DFT results

| Formula | Space group | System | Theory | Remark | Result |
|---|---|---|---|---|---|
| a-ZrO$_2$/a-Al$_2$O$_3$ stack | - | O atom (bonded to 4 Zr at 2.19 to 2.36 Å; 4.5 Å from the defect's centre; 5.4 Å into the amorphous ZrO2 from the other interface) at an O vacancy (charge +2; 5.6 Å into the amorphous ZrO2 from the interface) in a stack | HSE06 ΔSCF | atoms' shifts narrowly missed their lab check; one small model of the interface; includes a wider rearrangement of the stack | core-level O 1s binding-energy shift (relative to the mean line inside the amorphous ZrO2 without the defect) 0.23 eV |
| SiO$_2$-covered Si(001) (model #3) | - | O atom (bonded to 2 Si at 1.62 to 1.63 Å with an angle of 146°; 2.3 Å from the defect's centre; 4.5 Å into the amorphous SiO2 from the interface) at an O vacancy (charge 0; 5.6 Å into the amorphous SiO2 from the interface) in a stack | HSE06 ΔSCF | atoms' shifts narrowly missed their lab check; one small model of the interface | core-level O 1s binding-energy shift (relative to the mean line inside the amorphous SiO2 without the defect) -0.33 eV |
| amorphous SiO2 on amorphous InGaZnO4 (model 2) | - | O atom (bonded to 1 H at 0.97 Å and 1 Si at 1.58 Å with an angle of 128°; bonded to the added H; 4.2 Å into the amorphous SiO2 from the interface) at an O vacancy with added H (charge +3; 4.6 Å into the amorphous SiO2 from the interface) in a stack | r²SCAN ΔSCF on HSE06 geometries | atoms' shifts narrowly missed their lab check; one small model of the interface; includes a wider rearrangement of the stack; atoms move off their sites; the passivant doesn't stay bonded at the defect; includes this model's interface dipole | core-level O 1s binding-energy shift (relative to the mean line inside the amorphous InGaZnO4 without the defect) 3.59 eV |
| amorphous phase of In-Ga-Zn-O with 5:1:3 cation stoichiometry | - | O atom (neighbours Zn at 1.91 Å (which has 4 O), In at 2.00 Å (4 O), In at 2.02 Å (5 O)), defect-free, melt-quenched sample 5 | r²SCAN ΔSCF | not checked against measurements; a learned potential made the glass | core-level O 1s binding-energy shift (relative to its element's mean in the defect-free film) -0.25 eV |
| hydroxylated (0001) surface of wurtzite ZnO with 5.6 bridging OH groups per nm² | - | O atom (bonded to C; 3.7 Å above the adsorbate-free surface's top heavy atom; one of 3 alike) of intact adsorbed Mo(CO)6, adsorbate coverage of 0.92 per nm² | r²SCAN ΔSCF on r²SCAN+rVV10 geometries | not checked against measurements; the slab has an unscreened polarization field; a bond of the surface opens | core-level O 1s binding-energy shift (relative to O bonded to C in gaseous hexacarbonylmolybdenum) -3.50 eV; initial-state part of the O 1s shift (relative to O bonded to C in gaseous hexacarbonylmolybdenum) -2.33 eV; final-state (screening) part of the O 1s shift (relative to O bonded to C in gaseous hexacarbonylmolybdenum) -1.17 eV |
| zircon (ZrSiO$_4$) | - | defect pair of a P-on-Si substitution and the O vacancy, charge -3, atom: O with 1 P at 1.68 Å and 2 Zr at 2.16 to 2.36 Å, 1.5 Å from the defect | r²SCAN ΔSCF | such values missed their lab check | core-level O 1s binding-energy shift (relative to the perfect crystal) -1.20 eV; initial-state part of the O 1s shift (relative to the perfect crystal) -0.60 eV; final-state (screening) part of the O 1s shift (relative to the perfect crystal) -0.60 eV |
| amorphous In-Zn-O with In:Zn = 1:5 | - | O atom (neighbours Zn at 1.91 Å (which has 4 O), Zn at 1.94 Å (4 O), Zn at 2.00 Å (4 O), Zn at 2.01 Å (3 O); 2.55 Å from the defect) at interstitial H (charge -1; as H on metal; nearest metals Zn at 1.7 Å, Zn at 1.8 Å, Zn at 2.2 Å, Zn at 2.7 Å and Zn at 2.7 Å) | r²SCAN ΔSCF | not checked against measurements; a learned potential made the glass; usually not the lowest form at this charge; without the cell's charged background, about 0.2 eV higher per unit of positive charge | core-level O 1s binding-energy shift (relative to its element's mean in the defect-free film) 0.11 eV |
| bare Si0.5Ge0.5(100), with buckled dimers (p(2×2)) | - | O atom (bonded to Mo, and to Si of the surface) of intact adsorbed MoO2Cl2, coverage 0.82 per nm² | HSE06 ΔSCF on r²SCAN+rVV10 geometries | not checked against measurements; one random arrangement of the alloy; at best metastable, as a reacted form is lower; less sure, as electrons probably drifted into a level that the hole pulls down | core-level O 1s binding-energy shift (relative to O bonded to Mo in gaseous MoO2Cl2) -2.43 eV |
| monoclinic HfO$_2$ | - | defect pair of a Ba-on-Hf substitution and interstitial Li, charge -1, atom: O with 1 Li at 1.89 Å, 2 Hf at 1.95 to 2.06 Å and 1 Ba at 2.40 Å, 1.9 Å from the defect | r²SCAN ΔSCF | such values missed their lab check | core-level O 1s binding-energy shift (relative to the same site in the perfect crystal) -0.48 eV; core-level O 1s binding-energy shift (relative to the mean over O's sites in the perfect crystal) -0.73 eV; initial-state part of the O 1s shift (relative to the same site in the perfect crystal) -0.58 eV; final-state (screening) part of the O 1s shift (relative to the same site in the perfect crystal) 0.10 eV |
| amorphous In-Ga-O with In:Ga = 1:5 | - | O atom (neighbours Ga at 1.81 Å (which has 4 O), Ga at 1.84 Å (4 O), Ga at 2.04 Å (3 O); 2.94 Å from the defect) at an O vacancy (charge 0; the missing O was bonded to 4 Ga; nearest metals Ga at 1.5 Å, Ga at 2.0 Å, Ga at 2.3 Å, Ga at 2.4 Å and Ga at 3.3 Å) | LAK ΔSCF on r²SCAN geometries | not checked against measurements; a learned potential made the glass | core-level O 1s binding-energy shift (relative to its element's mean in the defect-free film) 0.08 eV |
| amorphous In-Zn-O with In:Zn = 1:1 | - | O atom (neighbours Zn at 2.04 Å (which has 4 O), Zn at 2.05 Å (4 O), Zn at 2.07 Å (4 O), In at 2.07 Å (4 O); 2.31 Å from the defect) at an O vacancy (charge +2; the missing O was bonded to 2 In and 2 Zn; nearest metals In at 2.1 Å, In at 2.2 Å, Zn at 2.4 Å, Zn at 2.7 Å and Zn at 3.3 Å) | r²SCAN ΔSCF | not checked against measurements; a learned potential made the glass; without the cell's charged background, about 0.2 eV higher per unit of positive charge | core-level O 1s binding-energy shift (relative to its element's mean in the defect-free film) 0.47 eV |
| TaN(001)/a-HfO$_2$/TaN(001) MIM structure with 4.8 added oxygen atoms per nm² | - | O atom (bonded to 2 Hf at 2.01 to 2.18 Å and 1 Ta at 2.03 Å; 2.2 Å from the defect's centre; 2.1 Å into the amorphous HfO2 from the electrode's outer plane) at interstitial H (1.8 Å into the amorphous HfO2 from the electrode's outer plane) in a stack | r²SCAN ΔSCF | atoms' shifts narrowly missed their lab check; one small model of the interface; the stack has a lower, rebuilt form; the shift's zero is unsure by a few tenths of an eV | core-level O 1s binding-energy shift (relative to the mean line 3 to 5.5 Å from the metal in the amorphous HfO2 without the defect) -0.74 eV |
| rutile TiO$_2$ | P4$_2$/mnm, No. 136 | Sc-on-Ti substitution, charge -1, atom: O with 2 Ti at 1.90 to 1.91 Å and 1 Sc at 2.07 Å, 2.1 Å from the defect | HSE06 ΔSCF on r²SCAN geometries | such values missed their lab check | core-level O 1s binding-energy shift (relative to the perfect crystal) -0.16 eV |
| amorphous Ga-Zn-O with Ga:Zn = 2:1 | - | hydroxyl's O at interstitial H (charge +1) | r²SCAN ΔSCF | a learned potential made the glass; without the cell's charged background, about 0.2 eV higher per unit of positive charge; some sites include a lasting rearrangement of the glass | core-level O 1s binding-energy shift (relative to its element's mean in the defect-free film, mean over 32 sites) 1.27 eV; core-level O 1s binding-energy shift (relative to its element's mean in the defect-free film, lowest of 32 sites) 0.41 eV; core-level O 1s binding-energy shift (relative to its element's mean in the defect-free film, highest of 32 sites) 2.39 eV; core-level O 1s binding-energy shift (relative to its element's mean in the defect-free film, mean over the 12 sites where it's bonded to 2 Ga) 1.30 eV; core-level O 1s binding-energy shift (relative to its element's mean in the defect-free film, mean over the 10 sites where it's bonded to 1 Ga and 1 Zn) 1.01 eV; core-level O 1s binding-energy shift (relative to its element's mean in the defect-free film, mean over the 8 sites where it's bonded to 1 Ga and 2 Zn) 1.63 eV |
| hydroxylated hexagonal La$_2$O$_3$(0001) (10.0 OH/nm²) | - | O atom (in C6H17N2OZr; bonded to H and Zr, and to La of the surface; accepting an H bond from O) of the adsorbed product of the step O-Zr(NEtMe)3* + H2O → O-Zr(NEtMe)2(OH)* + HNEtMe (earlier: Zr(NEtMe)4 binds at O-H and loses NEtMe as HNEtMe), adsorbate coverage of 0.83 per nm² | HSE06 ΔSCF on r²SCAN+rVV10 geometries | its lab check passed, but had no case like this; one of several forms of this termination; the surface is metastable, as it has a lower form; the substrate's O line converged slowly; the product may have lower forms; a little less sure, as it converged slowly | core-level O 1s binding-energy shift (relative to the substrate's own line) 3.03 eV |
| m-HfO$_2$(010) with TiN(001) top and bottom electrodes and 7.5 additional O atoms per nm² | - | O atom (bonded to 1 Ti at 1.98 Å and 2 Hf at 2.12 Å; 2.4 Å from the defect's centre; 1.9 Å into the monoclinic HfO2(010) from the electrode's outer plane) at an O vacancy (4.1 Å into the monoclinic HfO2(010) from the electrode's outer plane) in a stack | LAK ΔSCF on r²SCAN geometries | atoms' shifts narrowly missed their lab check; one small model of the interface; includes a wider rearrangement of the stack; atoms move off their sites; the defect has rebonded away from its first site; a lower structure may be missing | core-level O 1s binding-energy shift (relative to the same atom without the defect) 0.69 eV |